Computed values

monoclinic hafnium dioxide, tantalum-for-hafnium substitution complexed with a zirconium-for-hafnium substitution, q = 0, S = 1/2, approximately C1 symmetry by r2SCAN on HSE06 geometries → net spin on all the Hf atoms 0.08 electrons, net spin on all the O atoms 0.26 electrons, net spin on all the Ta atoms 0.64 electrons, net spin on all the Zr atoms 0.03 electrons